Within r2SCAN+rVV10, trigonal S$_2$Se$_4$TiV$_2$ (space group P3m1) is found to have a field gradient Vzz (Ti) of -5.34 ×10²¹ V/m², a field gradient's asymmetry (Ti) of 0.00, a quadrupole coupling size (Ti) of 31.9 MHz and a highest NQR line (Ti) of 6.83 MHz.
hexagonal In$_3$IrLa$_3$Sn$_2$ (space group P$\bar{6}$2m) was studied in r²SCAN, where its states at Fermi level with spin-orbit coupling equals 0.27 per eV per atom.